DFT results

| compound | symmetry | system | experiment | method | remark | result |
|---|---|---|---|---|---|---|
| Cu₃AgHg₂Si₂S₈ | #1 | - | - | r2SCAN | doubtful | reciprocal of the direction-averaged inverse hole effective mass 0.588 m_e |
| Pb₂CdO₂I₂ | #12 | free-standing 2D crystal, 2 layers | - | HSE06 | - | computed Eg 3.16 eV |
| TaO₂F | #74 | substitutional titanium on the tantalum site (TiTa), 1 in 8 | - | r2SCAN | - | substitution energy 2.43 eV |
| Hf2Zr2TaSe10 | P-3m1 | neutral Hf interstitial, 45-atom cell | - | HSE06+D3(BJ) | - | electronic DOS in a window of about ±0.4 eV centered on the Fermi energy 0.283 states/eV per atom |
| Ga3Al3N5P | Cm | C substituting for N (site 1 of 5), 1 in 15 | - | r2SCAN | - | substitution energy 1.95 eV |
| BiSbSeTe₂ | #8 | - | - | PBE0@PBE | - | computed Eg^dir 1.249 eV |
| Ag₂TeS₂Se | #36 | (010) face, 12.6 Å film | - | MS1 | - | ionisation energy 5.63 eV |
| BaSrCa₄P₂Sb₂ | #107 | - | - | r2SCAN | - | polycrystalline shear modulus in the Voigt-Reuss-Hill approximation 12.02 GPa; isotropic Young's modulus in the Voigt–Reuss–Hill (VRH) scheme 31.54 GPa; E_mix (ref. BaCa₂PSb and SrCa₂PSb, both P4mm) 4.753 meV per atom; ν_VRH 0.312; longitudinal sound speed in the polycrystalline material 3.761 km s⁻¹; polycrystalline shear wave velocity 1.966 km s⁻¹ |
| NbTi₅Si₆ | #71 | neutral niobium-on-titanium antisite defect (NbTi) (site 1 of 3), 24-atom cell, from the pure elements | - | GAM | doubtful: it includes the strain energy of another functional's geometry | E_f 0.10 eV |
| TiVMo₂N₄ | #156 | (11-20) face, 7.0 Å film | - | AM05 | - | electron work function 3.46 eV |
| BaAuCu | #187 | - | - | HISS | doubtful | electronic DOS in a window of about ±0.4 eV centered on the Fermi energy 0.321 states/eV per atom |
| Cd₄HgS₅ | #44 | (010) face, 10.3 Å film | - | WC | - | ionisation energy 5.78 eV |
| NbWCrMn | F-43m | neutral W vacancy, 32-atom cell | - | r2SCAN | - | electronic DOS in a window of about ±0.4 eV centered on the Fermi energy 0.588 states/eV per atom; spin polarisation near the Fermi level -38.48 %; net spin magnetic moment per cell 5.107 μ_B; maximum atom-resolved spin moment 0.750 μ_B |
| Ag₆Zn₆Sn | #12 | substitutional cadmium on the silver site (CdAg) (site 3 of 3), 1 in 12 | - | PBEsol | - | substitution energy 0.06 eV |
| PtNiSi | #129 | (001) face, 12.0 Å film | - | HSE06 | doubtful: it includes the strain energy of another functional's geometry | surface formation energy 1.93 J/m^2 |
| Nb₆AlSn | #200 | - | - | PBEsol | doubtful: the cell and its end members may not have kept one structure | E_mix (ref. Nb₃Al and Nb₃Sn, both Pm-3n) 4.891 meV per atom |
| Ta₄Mn₅Al | #123 | neutral tantalum vacancy defect (VTa) (8-fold site), 40-atom cell | - | r2SCAN+rVV10 | - | electronic DOS in a window of about ±0.4 eV centered on the Fermi energy 0.598 states/eV per atom; spin polarisation near the Fermi level -27.94 %; net spin magnetic moment per cell 17.74 μ_B; maximum atom-resolved spin moment 2.713 μ_B |
| Mn₄PSbAs₂ | #8 | - | - | r2SCAN | doubtful: this method may have relaxed the cell to another structure than the given one | volume per atom 17.8 Å³/atom |
| Sc₃CoAl₃Sn₂ | #189 | (10-10) face, 12.0 Å film | - | r2SCAN | - | mean NN distance 2.628 Å; geometric slab thickness excluding atomic radii 10.43 Å; shortest interatomic distance d_min 2.510 Å |
| UGa₃ | #221 | - | ordered moment 0.72 μB (Cu3Au type, for U, 4.2 K, neutron diffraction) | rVV10 | - | electronic DOS in a window of about ±0.4 eV centered on the Fermi energy 1.015 states/eV per atom; maximum atom-resolved spin moment 2.099 μ_B |
| BiSbOS₂ | #8 | - | - | HSE06 | doubtful: it includes the strain energy of another functional's geometry | E_mix (ref. Bi₂OS₂ and Sb₂OS₂, both C2/m) -1.701 meV per atom |
| AgCu₄Bi | #216 | - | - | optB88-vdW | doubtful | electronic DOS in a window of about ±0.4 eV centered on the Fermi energy 0.238 states/eV per atom |
| GeSi₅C₅Sn | #3 | substitutional phosphorus on the silicon site (PSi) (next to 4 C), 1 in 10 | - | mBJ | - | computed width of the largest electronic gap close to EF 0.469 eV; computed E_gap (HOMO-LUMO) 0.000 eV |
| AlB2-type VB₂ | #191 | (10-11) face, 11.7 Å film | - | PBEsol+DMFT | - | largest long-lived d-shell local moment in the paramagnetic state 0.150 μ_B; maximum equal-time d-shell moment 1.779 μ_B; effective mass enhancement 1.195 |